## Bi$_5$La in #65
r2SCAN+rVV10 results
normalized first moment of the occupied Bi 6p projected density of states about E$_F$: -2.73 eV

## Ti4SnC3 in P63/mmc
DFT-r2SCAN results
normalized first moment of the occupied C 2p projected density of states about E$_F$: -3.48 eV

## BiLa$_6$As$_2$S$_3$ in #12
r2SCAN+rVV10 results
normalized first moment of the occupied Bi 6p projected density of states about E$_F$: -2.18 eV
4s-projected electron count per As site in the occupied bands: 1.5
normalized first moment of the occupied As 4s projected density of states about E$_F$: -10.48 eV
4p-projected electron count per As site in the occupied bands: 3.8
normalized first moment of the occupied As 4p projected density of states about E$_F$: -2.54 eV
3p-projected electron count per S site in the occupied bands: 4.6

## La4GeTeS2 in P2/m
r2SCAN+rVV10 results
normalized first moment of the occupied S 3p projected density of states about E$_F$: -4.37 eV

## PuCdSb2 in P4/nmm
r2SCAN+rVV10 results
normalized first moment of the occupied Sb 5s projected density of states about E$_F$: -9.66 eV
5p-projected electron count per Sb site in the occupied bands: 3.4
normalized first moment of the occupied Sb 5p projected density of states about E$_F$: -3.17 eV

## La4P2TeS in P2/m
r2SCAN+rVV10 results
normalized first moment of the occupied Te 5s projected density of states about E$_F$: -11.96 eV
5p-projected electron count per Te site in the occupied bands: 4.3
normalized first moment of the occupied Te 5p projected density of states about E$_F$: -3.70 eV
3p-projected electron count per S site in the occupied bands: 4.7
normalized first moment of the occupied S 3p projected density of states about E$_F$: -4.10 eV

## Cu2AsSe4 in P-42m
DFT-r2SCAN results
normalized first moment of the occupied Se 4p projected density of states about E$_F$: -3.09 eV

## Tl3RhCl7 in Cm
r2SCAN+rVV10 results
normalized first moment of the occupied Cl 3p projected density of states about E$_F$: -2.69 eV